Compound	Symmetry	Theory	Result
CsO8PdS2	#12	r2SCAN meta-GGA	electron effective mass along [010] 0.81 mₑ; electron mass parallel to the a-axis 6.1 mₑ
HgP2	#96	r2SCAN meta-GGA	electron eff. mass (ab plane) 0.27 mₑ; effective electron mass in the c direction 0.22 mₑ
CaSO3	P21/m	r2SCAN meta-GGA	effective electron mass at 24° to the [101] direction 0.82 mₑ; electron effective mass along [010] 1.1 mₑ; effective electron mass at 4° to the [10−1] direction 1.6 mₑ
Br2CdCu2I2	#3	r²SCAN+rVV10	effective electron mass at 4° to the [101] direction 0.27 mₑ; me* perpendicular to that axis 0.26 mₑ
Li2CaSiS4	I-42m	r2SCAN meta-GGA	electron eff. mass (ab plane) 0.52 mₑ; effective electron mass in the c direction 0.45 mₑ
Al2NaO6P	#15	r2SCAN meta-GGA	electron m* at 5° relative to the a–b plane normal 0.46 mₑ; electron effective mass along [010] 0.48 mₑ; conduction-band effective mass at 5° from the a axis 0.52 mₑ
C12H9ClN2O4	#2	r²SCAN+rVV10	effective electron mass at 18° to the [110] direction 2.2 mₑ; electron m* at 18° relative to the a–b plane normal 6.2 mₑ; conduction-band effective mass at 27° from the a axis 33 mₑ
Cl8CoFe2K	#1	r²SCAN+U+rVV10	effective mass of electrons (5° from the normal to the a–c plane) 7.0 mₑ; conduction-band effective mass at 3° from the a axis 17 mₑ
CaCl4KTl	#107	r²SCAN+rVV10	electron eff. mass (ab plane) 0.69 mₑ
TlTmGeCl6	P312	r²SCAN+rVV10	electron eff. mass (ab plane) 1.9 mₑ; effective electron mass in the c direction 1.1 mₑ
Ca2O6VW	#12	r²SCAN+U	electron mass in a direction 3° away from the perpendicular to the b–c plane 0.89 mₑ; electron effective mass along [010] 1.4 mₑ; electron mass 3° off the c-axis 1.5 mₑ
CaLi3N3V	#148	r2SCAN meta-GGA	electron eff. mass (ab plane) 6.0 mₑ; effective electron mass in the c direction 3.4 mₑ
C15H17NO3	#4	r²SCAN+rVV10	effective electron mass at 4° to the [101] direction 2.1 mₑ; effective electron mass at 3° to the [10−1] direction 4.8 mₑ; electron effective mass along [010] 5.4 mₑ
C5H4O3	#14	r²SCAN+rVV10	electron effective mass along [010] 4.9 mₑ; electron mass 17° off the c-axis 5.4 mₑ; electron mass in a direction 17° away from the perpendicular to the b–c plane 13 mₑ
F6InNa2Tl	#146	r2SCAN meta-GGA	electron eff. mass (ab plane) 0.81 mₑ; effective electron mass in the c direction 0.88 mₑ
OS3Zr2	#12	r2SCAN meta-GGA	electron mass in a direction 5° away from the perpendicular to the b–c plane 1.8 mₑ; electron effective mass along [010] 2.0 mₑ; electron mass 5° off the c-axis 2.6 mₑ
CsNa5Se3	#63	r²SCAN+rVV10	effective electron mass in the c direction 0.25 mₑ; electron effective mass along [010] 0.26 mₑ; electron mass parallel to the a-axis 0.27 mₑ
AlGa3N4	#8	r2SCAN meta-GGA	electron mass in a direction 7° away from the perpendicular to the b–c plane 0.22 mₑ; electron effective mass along [010] 0.23 mₑ; electron mass 7° off the c-axis 0.24 mₑ
NaPaPdTe3	#63	r²SCAN+rVV10	electron mass parallel to the a-axis 6.3 mₑ
F3InMn	#2	r²SCAN+U+rVV10	effective electron mass along a direction 19° from [010] 0.32 mₑ; electron m* at 12° relative to the a–b plane normal 0.62 mₑ; conduction-band effective mass at 5° from the a axis 0.82 mₑ
Cu2HgS3SeSi	#8	r2SCAN meta-GGA	conduction-band effective mass at 9° from the a axis 0.15 mₑ; electron effective mass along [010] 0.18 mₑ; electron m* at 9° relative to the a–b plane normal 0.22 mₑ
RbFe(CO3)2	R-3	r²SCAN+U	electron eff. mass (ab plane) 5.1 mₑ
WO2F	C2/c	r²SCAN+U	effective electron mass in the c direction 0.32 mₑ; electron effective mass along [010] 0.32 mₑ
B2Cl8Sr	#15	r²SCAN+rVV10	effective electron mass in the c direction 1.9 mₑ; electron effective mass perpendicular to the bc plane 3.8 mₑ; electron effective mass along [010] 4.5 mₑ
PdCr6S8	R-3	r2SCAN meta-GGA	electron eff. mass (ab plane) 3.9 mₑ; effective electron mass in the c direction 5.7 mₑ
AlF3H6N2	#12	r²SCAN+rVV10	electron effective mass along [010] 0.52 mₑ; electron mass 10° off the c-axis 0.53 mₑ; electron mass in a direction 10° away from the perpendicular to the b–c plane 0.57 mₑ
cadmium metaphosphate (CdP2O6)	#15	r2SCAN meta-GGA	conduction-band effective mass at 9° from the a axis 0.51 mₑ; me* perpendicular to that axis 0.52 mₑ
I4InRb	#161	r²SCAN+rVV10	electron eff. mass (ab plane) 1.0 mₑ; effective electron mass in the c direction 1.2 mₑ
Na3Ni2FeO6	C2/m	r²SCAN+U	electron effective mass along [010] 1.8 mₑ; electron m* at 16° relative to the a–b plane normal 4.2 mₑ; conduction-band effective mass at 16° from the a axis 11 mₑ
FeSeS	P2/m	r2SCAN meta-GGA	effective electron mass at 5° to the [101] direction 1.5 mₑ; electron effective mass along [010] 2.7 mₑ; effective electron mass at 16° to the [10−1] direction 5.5 mₑ
AuH2K3	#11	r²SCAN+rVV10	electron effective mass along [010] 0.62 mₑ; effective electron mass at 26° to the [101] direction 0.64 mₑ; effective electron mass at 4° to the [10−1] direction 0.82 mₑ
Bi2Fr4Hg	#166	r²SCAN+rVV10	electron eff. mass (ab plane) 0.21 mₑ; effective electron mass in the c direction 0.22 mₑ